Within DFT-r2SCAN, the (113) surface of Cr2GeN (Cmcm) is found to have a surface energy γ of 1.28 J m-2. Within r2SCAN+rVV10, nickel diselenide (P6_3/mmc, no. 194) is found to have a magnetic moment per atom of 0.00 μB per atom.